α-molybdenum(IV) telluride, Sb-for-Te substitution (Sb_Te) by DD-RSH-CAM => r_min(Sb–Mo), charge state q = 0 2.72 Å, Sb off-site displacement, q = 0 0.07 Å